Relaxed structures from a DFT study of Sc on Al's site in GaAl3P4 (P-43m)

They can include metastable forms and reference structures, such as a clean host or a free molecule. Learned potentials proposed many of the starting structures, and made any amorphous part.

A periodic cell (Al17Ga6P24Sc, charge +2), relaxed in DD-RSH-CAM:
48
Lattice="-5.4726 -5.4726 5.4726 -5.4726 5.4726 5.4726 -5.4726 0 -10.9453" pbc="T T T"
P -6.834 -1.352 -9.511
P -6.94 1.309 -6.797
Al -8.188 -2.681 -5.479
Ga -5.382 0.04 -5.53
Al -8.393 2.543 -5.394
Ga -10.969 -5.308 -5.284
P -6.68 -1.399 -4.222
P -9.675 1.248 -3.998
P -9.409 -3.798 -3.788
Al -8.157 -0.191 -2.887
Al -5.441 2.652 -2.77
Al -5.396 -2.684 -2.706
Al -2.686 -0.001 -2.749
Al -10.928 2.751 -2.703
P -9.407 -2.147 -2.13
Sc -11.897 -1.759 -1.731
P -6.893 1.273 -1.462
P -4.059 -1.315 -1.357
P -12.351 1.312 -1.423
P -9.506 4.111 -1.424
P -15.022 -1.301 -1.258
Al -8.149 -2.89 -0.172
Al -8.131 2.747 -0.081
Ga -5.488 0.016 -0.005
Ga -11.21 0.415 0.4
P -6.923 -1.396 1.248
P -9.499 -4.102 1.326
P -12.29 -1.472 1.264
P -9.453 1.442 1.407
P -4.139 1.375 1.402
P -6.805 4.087 1.364
Al -5.56 -2.702 2.703
Al -8.19 -0.069 2.73
Al -13.58 -0.003 2.73
Al -2.809 -0.014 2.757
Al -5.465 2.765 2.783
P -6.826 -4.087 4.131
P -9.572 -1.44 4.062
P -4.162 -1.402 4.102
P -12.142 1.273 4.055
P -6.856 1.367 4.082
Al -8.257 -2.778 5.479
Ga -10.866 -0.068 5.469
Ga -5.548 -0.027 5.468
Al -8.169 2.777 5.45
P -6.977 -1.342 6.812
P -9.642 1.483 6.784
Al -8.4 0.067 8.074

A periodic cell (Al17Ga6P24Sc, charge +4), relaxed in DD-RSH-CAM:
48
Lattice="-5.4726 -5.4726 5.4726 -5.4726 5.4726 5.4726 -5.4726 0 -10.9453" pbc="T T T"
P -6.855 1.285 -6.836
Al -8.273 -2.577 -5.463
Ga -5.393 -0.003 -5.51
Al -8.369 2.536 -5.395
P -6.733 -1.401 -4.14
P -12.326 4.049 -4.068
P -9.679 1.241 -4.029
P -9.331 -3.28 -3.317
Al -8.1 -0.016 -2.828
Al -2.728 -0.013 -2.788
Al -5.456 2.713 -2.763
Al -10.963 2.697 -2.71
Sc -11.904 -1.76 -1.718
P -9.305 -1.77 -1.738
P -14.953 -1.448 -1.433
P -4.054 -1.347 -1.384
P -12.436 1.335 -1.377
P -6.838 1.35 -1.421
P -9.575 4.058 -1.397
Al -8.145 2.742 -0.06
Al -8.089 -2.873 0.009
Ga -5.468 -0.02 -0.049
Ga -11.201 0.375 0.37
P -9.56 -4.106 1.342
P -12.394 -1.409 1.31
P -6.85 -1.381 1.31
P -4.11 1.328 1.33
P -6.827 4.085 1.35
P -9.463 1.407 1.391
Al -5.488 -2.737 2.68
Al -8.173 -0.065 2.737
Al -2.764 0.004 2.698
Al -5.476 2.677 2.66
Al -13.716 0.026 2.834
Al -10.861 2.752 2.763
P -4.146 -1.359 4.049
P -6.822 -4.1 4.063
P -9.536 -1.438 4.056
P -12.194 1.313 4.072
P -6.847 1.373 4.058
Ga -5.719 5.16 5.19
Ga -10.899 -0.121 5.427
Ga -5.532 -0.014 5.415
Al -8.204 2.72 5.42
Al -8.228 -2.806 5.46
P -9.642 1.407 6.736
P -6.836 -1.43 6.781
Al -8.335 0.057 8.027

A periodic cell (Al17Ga6P24Sc, charge -2), relaxed in DD-RSH-CAM:
48
Lattice="-5.4726 -5.4726 5.4726 -5.4726 5.4726 5.4726 -5.4726 0 -10.9453" pbc="T T T"
P -6.955 1.255 -6.75
Al -8.196 -2.756 -5.49
Al -8.245 2.719 -5.466
Ga -5.477 -0.048 -5.447
P -9.503 -4.192 -4.194
P -6.862 -1.406 -4.077
P -9.597 1.359 -4.094
P -4.104 1.358 -4.104
Al -5.479 2.731 -2.759
Sc -10.982 -2.75 -2.731
Al -5.484 -2.749 -2.718
Al -8.202 0.011 -2.737
Al -2.746 -0.015 -2.745
Al -10.958 2.719 -2.743
P -6.86 -4.113 -1.372
P -4.11 -1.376 -1.375
P -12.32 1.358 -1.393
P -6.838 1.385 -1.379
P -9.582 4.088 -1.383
P -9.488 -1.301 -1.287
Al -8.194 -2.744 0.021
Ga -10.952 0.014 0.014
Ga -5.484 -0.006 -0.009
Al -8.22 2.732 -0.013
P -12.326 -1.397 1.353
P -6.844 -1.367 1.389
P -9.581 1.391 1.384
P -4.105 1.361 1.355
P -6.855 4.099 1.355
Al -5.494 -2.744 2.737
Al -13.675 -0.027 2.725
Al -8.216 0.012 2.728
Al -2.769 -0.037 2.725
Al -5.48 2.731 2.701
P -6.864 -4.116 4.087
P -9.597 -1.368 4.061
P -4.115 -1.407 4.099
P -6.851 1.393 4.069
P -4.098 4.071 4.063
Al -8.245 -2.742 5.428
Ga -5.477 0.013 5.433
Ga -5.481 5.433 5.434
Ga -10.953 -0.006 5.459
Al -8.214 2.734 5.464
P -6.95 -1.292 6.727
P -9.602 1.388 6.829
P -6.854 4.088 6.838
Al -8.236 0.015 8.184

A periodic cell (Al17Ga6P24Sc, charge +3, net moment 1 μB), relaxed in DD-RSH-CAM:
48
Lattice="-5.4726 -5.4726 5.4726 -5.4726 5.4726 5.4726 -5.4726 0 -10.9453" pbc="T T T"
P -6.905 1.302 -6.807
Ga -5.386 0.031 -5.516
Al -8.241 -2.6 -5.434
Al -8.371 2.53 -5.386
P -6.696 -1.374 -4.178
P -12.335 4.062 -4.052
P -9.679 1.25 -4.005
P -9.342 -3.442 -3.443
Al -8.1 -0.062 -2.845
Al -2.732 -0.003 -2.788
Al -5.453 2.706 -2.768
Al -10.958 2.711 -2.695
P -9.289 -1.884 -1.86
Sc -11.86 -1.777 -1.74
P -14.967 -1.434 -1.409
P -4.06 -1.344 -1.385
P -12.424 1.336 -1.378
P -6.85 1.337 -1.431
P -9.559 4.083 -1.407
Al -8.149 2.749 -0.068
Al -8.083 -2.865 -0.042
Ga -5.47 -0.01 -0.043
Ga -11.204 0.382 0.375
P -9.535 -4.081 1.33
P -12.372 -1.422 1.3
P -6.861 -1.374 1.303
P -4.115 1.337 1.344
P -9.463 1.418 1.396
P -6.825 4.086 1.355
Al -5.504 -2.718 2.693
Al -8.18 -0.06 2.736
Al -2.785 0.005 2.73
Al -5.48 2.686 2.683
Al -13.673 0.028 2.812
Al -10.882 2.761 2.759
P -6.836 -4.092 4.075
P -9.542 -1.44 4.059
P -4.144 -1.381 4.078
P -12.167 1.285 4.082
P -6.848 1.368 4.073
Ga -5.716 5.189 5.219
Ga -10.879 -0.105 5.447
Ga -5.529 -0.019 5.442
Al -8.208 2.727 5.43
Al -8.234 -2.786 5.477
P -6.901 -1.375 6.798
P -9.651 1.432 6.763
Al -8.348 0.065 8.034
